First-principles data

Crystal & System & Method & Remark & Calculated change in the band gap on doping (between the host-like band edges) [eV] \\
\hline
bulk InSb (F-43m) in which 6.25% of the antimony sites are occupied by bismuth (impurity density 9.0×10²⁰ cm⁻³) & periodic array of neutral dopants, at the undoped r2SCAN+rVV10 lattice, no spin-orbit coupling & HSE06 on r2SCAN geometries & this method missed its lab check & -0.084 \\
α-Ga$_{2}$O$_{3}$ (R-3c) with 1.56 % of the Ga atoms substituted by Al, i.e. 6.5×10²⁰ Al per cm³ & periodic array of neutral dopants, at the undoped r2SCAN lattice, no spin-orbit coupling & DFT (r2SCAN) & the same calculation in HSE06 missed its lab check & 0.015 \\
α-Ga$_{2}$O$_{3}$ (R-3c) with H at 4.17% of the O positions and a dopant density of 2.6 × 10²¹ /cm³ & periodic array of neutral dopants, at the undoped r2SCAN lattice, no spin-orbit coupling & LAK on r2SCAN geometries & not checked against measurements; its carriers are neither clearly free nor bound & 0.379 \\
MgZnO$_{2}$:Ga (Pmc2₁, No. 26) with Ga substituting for 3.12% of the Mg (6.6×10²⁰ cm⁻³) & ordered alloy, periodic array of neutral dopants, at the undoped r2SCAN lattice, no spin-orbit coupling & TASK on r2SCAN geometries & the same calculation in HSE06 missed its lab check & -0.136 \\
heavily Cd-doped γ-InSe (R3m), [Cd] = 1.1×10²¹ cm⁻³ (6.25% of In sites) & bulk layered crystal, periodic array of neutral dopants, site beside 3 Se and 1 In (in its layer's lower half, along z), at the undoped r2SCAN+rVV10 lattice, site symmetry 3m, no spin-orbit coupling & HSE06 on r2SCAN+rVV10 geometries & this method missed its lab check; another form is close in energy, and other methods may prefer it & -0.113 \\
diamond (Fd-3m structure) in which tin substitutes for 3.12% of the carbon atoms (5.5×10²¹ impurities per cubic centimeter) & periodic array of neutral dopants, at the undoped r2SCAN lattice, no spin-orbit coupling & LAK on r2SCAN geometries & the same calculation in HSE06 missed its lab check; other states lie between the host-like edges & -0.865 \\